First-principles data

[detailed balance with unit sticking on optB88-vdW//rev-vdW-DF2] MoOI4 adsorbed on Mo(321) (remark: the same calculation in rev-vdW-DF2 missed its lab check on binding energies; some starts fell apart, so it may be short-lived): log10 of the thermal desorption rate constant k_des in s⁻¹ at 200 °C = -68.4, log10 of the thermal desorption rate constant k_des in s⁻¹ at 300 °C = -53.3, log10 of the thermal desorption rate constant k_des in s⁻¹ at 400 °C = -42.7
[detailed balance with unit sticking on optB88-vdW//rev-vdW-DF2] MoOBr/t-MoSi2(112) (Si-terminated) (remark: the same calculation in rev-vdW-DF2 missed its lab check on binding energies): log10 of the thermal desorption rate constant k_des in s⁻¹ at 200 °C = -40.6, log10 of the thermal desorption rate constant k_des in s⁻¹ at 300 °C = -30.3, log10 of the thermal desorption rate constant k_des in s⁻¹ at 400 °C = -23.1
[detailed balance with unit sticking on r2SCAN+rVV10//rev-vdW-DF2] Ru(Me-amd)2(CO)2 adsorbed on Ru(10-15), Me-amd: N,N'-dimethylacetamidinate (remark: the same calculation in rev-vdW-DF2 missed its lab check on binding energies; some starts fell apart, so it may be short-lived): log10 of the thermal desorption rate constant k_des in s⁻¹ at 200 °C = -43.3, log10 of the thermal desorption rate constant k_des in s⁻¹ at 300 °C = -31.3, log10 of the thermal desorption rate constant k_des in s⁻¹ at 400 °C = -23.0